the gas-phase dissociative ionization e⁻ + GeH2(CO) → GeH(CO)⁺ + H + 2 e⁻ by B2GP-PLYP-D3(BJ)//ωB97X-D3(BJ) (remark: not checked against measurements) -> 0 K thermochemical threshold energy 10.32 eV
c-[CH(O)CH2CHCHCHCH2CH2CH]* + O* → c-[CH(O)CH2CHCHCHCHCH2CH]* + OH* on Cu(111) by RPBE//rev-vdW-DF2 -> activation barrier with respect to the separately adsorbed reactants 0.61 eV
Ta at the Σ13 symmetric tilt grain boundary of hcp Ru with boundary plane (31-40) and tilt axis [0001], most favorable segregation site, 1 solute per 0.83 nm² by r2SCAN -> nearest Ru neighbor distance of the Ta solute 2.68 Å, Bader charge on the Ta solute atom 1.39 e, Ta solute Voronoi volume 16.3 Å3
cubic Mo3Al [#223], substitutional Mo on the Al sublattice paired with a single Al vacancy by PBEsol (remark: not checked against measurements) -> association energy (Al vacancy and Mo on Al's site, energy released on pairing) 0.02 eV
wurtzite AlN with La on 25% of the cation sites, with the dopants filling whole columns along c, stress-free, Al36La12N48 cell, lowest unconstrained path found for polarization reversal in 48 formula units by PBEsol (remark: not checked against measurements) -> polarisation switching barrier 64.4 meV per formula unit
InGaZnO4 with an amorphous structure, In atom (bonded to 6 O; 3.39 Å from the defect) at an O vacancy (charge +2; the missing O was bonded to 2 In, 1 Ga and 1 Zn; nearest metals Ga at 2.1 Å, In at 2.4 Å, Zn at 2.6 Å, In at 2.8 Å and Zn at 3.2 Å) by r2SCAN (remark: such values missed their lab check, which had only other elements; a learned potential made the glass; includes a lasting rearrangement of the glass) -> ¹¹⁵In nuclear quadrupole coupling constant (C_Q) 232 MHz, quadrupole asymmetry parameter η 0.37
baddeleyite-type HfO2, O-site C, charge -1, spin 1/2, on the O site with 4 Hf at a mean 2.20 Å, about C1 symmetry, nucleus: O with 3 Hf at 2.04 to 2.15 Å, 2.91 Å from the atom with the most spin by HSE06 (remark: this charge is never the stable one) -> l = 1 component of the spin population in the atom's PAW sphere 0.019 electrons
free pair of neutral nickel and krypton atoms, in the lowest electronic state located by scalar-relativistic r²SCAN -> energy of the next electron configuration found above the lowest at 0.3 Å separation 0.03 eV, energy of the next electron configuration found above the lowest at 0.4 Å separation 0.22 eV, energy of the next electron configuration found above the lowest at 0.45 Å separation 0.29 eV, energy of the next electron configuration found above the lowest at 0.5 Å separation 0.49 eV, energy of the next electron configuration found above the lowest at 0.6 Å separation 0.51 eV, energy of the next electron configuration found above the lowest at 1.8 Å separation 0.68 eV
amorphous SiO2 with 4.1 OH per nm², reaction O-H* + AlMe3 → O-AlMe2* + CH4 (first ligand exchange), 1.45 nm² cell by r²SCAN+rVV10 (remark: not checked against measurements; one patch of a glass that a learned potential made) -> ΔE_ads of the pre-reaction complex (negative when bound) -1.17 eV, reaction energy with reactants and products at infinite separation -2.44 eV, final-state energy with the by-product desorbed, referenced to the isolated reactants (best site found) -2.75 eV, E(adsorbed products before desorption) − E(separated reactants) -2.56 eV, energy of desorption of the volatile reaction product 0.11 eV
the first transition state in the aqueous cleavage of the Si-Si bond of SiH(OH)2-SiH3 (a cluster model of silicon) by F⁻, 3 further explicit waters, etchant at 1 mol/L, associative path; at this point: Si-F forms by B3LYP-D4/C-PCM -> d(Si–Si) for the bond to the leaving group 2.338 Å, modulus of the imaginary frequency ωi 61 1/cm, bond-forming Si–F distance 2.256 Å, angle between the incoming and leaving groups at the reaction center 75 °
β-Ga2O3, C-N pair (C_O–N_O), most stable configuration of each charge state by HSE06 (remark: not checked against measurements) -> lowest eigenvalue of the elastic dipole tensor in charge state +3, with the Fermi level at the VBM (positive for lattice expansion) 2.9 eV, median eigenvalue of Pij for q = +3 and EF = Ev (positive = lattice expansion) 15.4 eV, P1 in the +3 charge state for EF = Ev (elastic dipole principal values ordered P1 ≥ P2 ≥ P3, positive for dilatation of the crystal) 20.7 eV
rutile TiO2, Ti-site Ru, μi = μi(pure element) for every species by rev-vdW-DF2 with HSE06 band edges (remark: not checked against measurements) -> energy of defect formation with the Fermi level at the gap centre 6.70 eV, ground-state defect charge for EF − EV = Eg/2 0.00 e
*CH3C(CH2)OH → *CH3C(CH)OH + *H over Ir(111) by harmonic transition-state theory on r²SCAN+rVV10//rev-vdW-DF2 (remark: the same calculation in rev-vdW-DF2 missed its lab check on barriers) -> log10 of the forward rate coefficient in s⁻¹ at 200 °C 9.2, log10 of the forward rate coefficient in s⁻¹ at 300 °C 10.0, log10 of the forward rate coefficient in s⁻¹ at 400 °C 10.5, log10(k_rev/s⁻¹) at 300 °C, per site at unit coverages 6.9, reactive sticking coefficient at 300 °C (log10) 0.0
zinc-blende InP [#216], P interstitial, charge 0, spin 1/2, about Cs symmetry, nucleus: In with 4 P at 2.52 to 2.57 Å, 4.12 Å from the atom with the most spin by PBEsol on HSE06 geometries (remark: the isotropic part lacks core polarization) -> ¹¹⁵In isotropic hyperfine constant -39.0 MHz, b(¹¹⁵In) (A∥ = a + 2b) -1.63 MHz
2H-MoSe2 (P63/mmc) with Re on 12.5% of the Mo sites (2.0×10²¹ cm⁻³), bulk layered crystal, periodic array of neutral dopants, at the undoped r2SCAN+rVV10 lattice, no spin-orbit coupling by LAK on r²SCAN+rVV10 geometries (remark: the same calculation in HSE06 missed its lab check) -> calculated band gap change of the undoped host at the same electron concentration in a jellium background -0.002 eV
rutile TiO2 with 1 Hf for Ti in 8 formula units, (101) film clamped to the lattice of RuO2, space group P-1, the ideal rutile cell's axes by PBEsol on r²SCAN+rVV10 geometries (remark: this method missed its lab check; for one orientation of the dopants) -> optical relative permittivity parallel to a 7.14, ε∞ along b 6.89, c-axis electronic dielectric constant 8.13